| crystal | space group | case | method | remark | isotropic ⁷³Ge hyperfine constant [MHz] | ⁷³Ge dipolar hyperfine constant T (A∥ = a_iso + 2T) [MHz] |
|---|---|---|---|---|---|---|
| diamond-cubic Ge | Fd-3m | B on Ge's site next to S on Ge's site, at the measured lattice, charge 0, spin 1/2, about Cs symmetry, nucleus: Ge with 4 Ge at 2.42 to 2.44 Å, 2.42 Å from the atom with the most spin | r2SCAN on HSE06 geometries | rough, as it's sensitive to the k-mesh; the isotropic part lacks core polarization | -5.68 | -1.85 |
| zinc-blende SiGe | - | B–F complex (B_Ge–F_i), an ordered alloy, charge -1, spin 1/2, about Cs symmetry, nucleus: Ge with 1 F at 2.24 Å and 3 Si at 2.35 to 2.36 Å, with the most spin | DD-PBE0 on HSE06 geometries | this charge is never the stable one; probably depends on the cell's size; the isotropic part lacks core polarization | -57.5 | -14.1 |